Simulation summary

| Formula | Space group | Case | Theory | Remark | Result |
|---|---|---|---|---|---|
| ZnInGaO4 | R3m | vacancy on O's site, ordered model, (1 Ga + 3 In)-coordinated O site, neutral, averaged over directions | r2SCAN + T-matrix and Boltzmann transport | this method missed its lab check; the real, disordered material conducts heat much less well; a lower structure may have been missed; this charge state may not be the stable one | κ$_{L}$ at 300 K with 1 × 10¹⁷ defects/cm³ 24.7 W m-1 K-1; phonon heat conductivity for 1 × 10¹⁸ defects per cubic centimetre at 300 K 24.6 W m-1 K-1; lattice thermal conductivity at 300 K for a defect concentration of 1 × 10¹⁹ cm⁻³ 23.3 W m-1 K-1; lattice contribution to the thermal conductivity at 300 K with 1 × 10²⁰ defects per cm³ 17.9 W m-1 K-1; k$_{L}$ (300 K, defect conc. 1e21 cm⁻³) 9.53 W m-1 K-1 |
| hydroxylated α-cristobalite SiO$_{2}$(101) (single silanols, 4.9 OH/nm²) | - | C atom (in C6H17HfN2; bonded to 3 H and N; 3.9 Å above the adsorbate-free surface's top heavy atom) of the adsorbed product of the step O-Hf(NEtMe)3* + H2 → O-HfH(NEtMe)2* + HNEtMe (earlier: Hf(NEtMe)4 binds at O-H and loses NEtMe as HNEtMe), coverage 0.61 per nm² | r2SCAN on r2SCAN+rVV10 geometries | the product may have lower forms | ground-state QTAIM charge of C 0.41 e; atoms-in-molecules (AIM) charge on C with the core vacancy present and its charge counted -0.73 e; adsorbate Bader electron gain in the core-hole state (overstates charge transfer) 0.10 |